Calculated properties

With DFT-PBEsol, we obtain for AlFeLa$_{2}$O$_{6}$ (#148) (under biaxial strain of -0.8% in the (0001) plane) (remark: doubtful: the run may have ended in a false, metastable or unconverged electronic or spin state) a magnetic moment of 0.10 μB per atom.

With DFT-PBEsol, we obtain for C$_{3}$Ge$_{3}$Sn$_{2}$V$_{4}$ (#156) (cell parameters taken from Sn$_{2}$Si$_{4}$C$_{3}$Ge$_{3}$) a magnetic moment of 0.43 μB per atom.

Calculations on GdCoAgB2 (I-4m2) (at 16 GPa) with DFT-PBEsol yield a magnetic moment of 1.45 μB per atom.

With DFT (LDA), we obtain for NiCo2Al2 (P3m1) (remark: doubtful) a magnetic moment of 0.21 μB per atom.

Calculations on Co$_{2}$Sn$_{2}$Th (#129) (magnetic ordering: ferromagnetic) with DFT-PBEsol yield a magnetic moment of 0.13 μB per atom.

Calculations on a free-standing 2D crystal of PtSe$_{4}$V with DFT-PBEsol yield a magnetic moment of 0.19 μB per atom.

With DFT-PBE, we obtain for Co5Cu3 (P-6m2) a magnetic moment of 1.03 μB per atom.

Calculations on MnVZn$_{6}$ (#123) (-2.4% (001) biaxial strain, out-of-plane dimension fixed) with DFT-PBEsol yield a magnetic moment of 0.18 μB per atom.

Calculations on CoIr$_{2}$Ru$_{3}$ (#12) with DFT-PBE yield a magnetic moment of 0.10 μB per atom.

With DFT-PBEsol, we obtain for BFe (#63) a magnetic moment of 0.57 μB per atom. Experiment gives BFe (Pnma) a saturation moment per atom of 0.56 μB (extrapolated to 0 K).

With PW91, we obtain for FeSb (#63) a magnetic moment of 0.00 μB per atom.

Calculations on PtTe$_{4}$V (#10) (under biaxial strain of +2% in the (001) plane) with PBE+D3(BJ) yield a magnetic moment of 0.27 μB per atom.

Calculations on CoMnNiPt (#47) (under biaxial strain of +1.5% in the (001) plane) with DFT (r2SCAN) yield a magnetic moment of 1.71 μB per atom.

Calculations on a free-standing 2D crystal of Cl$_{4}$CuMg with hybrid DFT (HSE06) yield a magnetic moment of 0.17 μB per atom.

Calculations on Cu3Au-type MnPt$_{3}$ (AFM stacking of FM (111) layers) with DFT-PBEsol yield a magnetic moment of 0.00 μB per atom. Measurements on MnPt3 (Cu3Au type, Pm-3m) find a saturation moment per atom of 1.01 μB (0 K, ordered state).

With DFT-PBEsol, we obtain for MnFeCu3Ni3 (P-4m2) (on the lattice of MnFePd3Ni3) a magnetic moment of 1.10 μB per atom.